DFT results

- ZnCa₄O₅ in I4, shear strain of +5.4% between the [001] and [110] directions: DFT (PBEsol) frequency of the lowest Γ-point optical mode (negative values denote imaginary frequencies) 98.74 1/cm
- GaCoS in Pmn2₁: PET-OMat-S (machine-learned potential) (remark: without LO-TO splitting) highest-frequency Γ mode without LO–TO splitting 404 1/cm
- RhPd₃Ti₄La₂ in Amm2: r2SCAN meta-GGA D(E) averaged from about 0.4 eV below to about 0.4 eV above EF 0.888 states/eV per atom, highest phonon frequency at q = 0 for the cell used in the calculation 293.4 1/cm, mixing enthalpy with respect to I4/mmm LaTi₂Rh₂ and I4/mmm LaTi₂Pd₂ -12.27 meV per atom
- Na3Sc2AlSb3H3 in R3: HSE06 hybrid DFT calculated smallest direct gap 1.220 eV, direction-averaged hole mass mh (harmonic mean) 0.752 m0